Compound & Symmetry & System & Method & Remark & Result & observed \\
\hline
Ca$_2$CdZnSe$_2$S$_2$ & Pm, monoclinic & 2/2 superlattice & PET-MAD-S 1.6+D3(BJ) (machine-learned potential) & - & volume per atom 27.8 Å^3/atom & - \\
rock-salt SrO & Fm-3m & - & DFT-PBEsol & - & Poisson's ratio (Hill) 0.238; longitudinal sound velocity v$_l$ (polycrystalline) 5.835 km/s; aggregate shear-wave velocity V$_S$ 3.420 km/s; Debye temperature (elastic) 439.7 K & Poisson's ratio 0.21 (cubic, 293 K, polycrystal average from single-crystal data), longitudinal speed of sound 5.77 km/s (rock salt, polycrystal), transverse speed of sound 3.435 km/s (rock salt, single crystal, 298 K, Hill average from single-crystal constants, ultrasonic pulse), Debye temperature 438.5 K (rock salt, 296 K, from elastic constants, Hill average of single-crystal elastic constants, ultrasonic pulse) \\
Y$_2$RuZnB & P4/mmm, tetragonal & - & DFT-HSE06 & - & density of states within about 0.4 eV of the Fermi energy 0.458 states/eV per atom & - \\
Sr2Y2CuAgSeSTe4 & Amm2 & 1 + 1 superlattice & DFT-PBEsol & - & volume per atom 26.5 Å^3/atom & - \\
WSTe & - & freestanding sheet, 2L, θ = 180°, S atop Te & r²SCAN+D3(BJ) & doubtful & vacuum work function 3.06 eV & - \\
Zr$_3$Au$_2$In & P4/mmm, tetragonal & - & DFT-r2SCAN & - & density of states within about 0.4 eV of the Fermi energy 0.853 states/eV per atom & - \\
CdHgC$_2$N$_4$ & R-3m, rhombohedral & 2/2 superlattice & DFT-PBEsol & - & volume per atom 13.4 Å^3/atom & - \\
Sc$_2$Ir$_4$SnGe & P4/mmm, tetragonal & 1/1 superlattice & DFT (LDA) & - & density of states within about 0.4 eV of the Fermi energy 0.258 states/eV per atom & - \\
TaNbFe$_4$Pt$_2$ & P4/mmm, tetragonal & 2/2 superlattice & PET-OMat-S (machine-learned potential) & - & volume per atom 13.9 Å^3/atom & - \\
Nb$_5$Pd & P4/mmm, tetragonal & - & DFT-PBEsol & - & ΔE$_f$ -0.08 eV/atom & - \\
AgAuIn$_4$ & P-6m2, hexagonal & 1/1 superlattice & DFT-r2SCAN & - & ΔE$_f$ -0.07 eV/atom & - \\
CuCNSe & P6$_3$mc, hexagonal & - & DFT-r2SCAN & - & harmonic mean of the directional hole effective masses 0.581 m0 & - \\
Ca$_4$CdPb$_2$ & R-3m, rhombohedral & - & MACE-MPA-0 (machine-learned potential) & - & volume per atom 32.5 Å^3/atom & - \\
A15 Cr$_3$Rh & - & - & DFT-r2SCAN & - & unit-cell edge length a 4.587 Å; ρ 8.911 g/cc; average nearest-neighbour interatomic distance 2.361 Å; mean Rh–neighbor distance (12 nearest neighbors) 2.564 Å & a = 4.673 Å (A15) \\
Ni$_3$Bi & Pm-3m, cubic & - & HISS & - & computed E$_{gap}$ 0.00 eV & - \\
Ti2Co2SiGe & P21/m & 2 + 2 superlattice & rSCAN & - & computed E$_{gap}$ 0.00 eV & - \\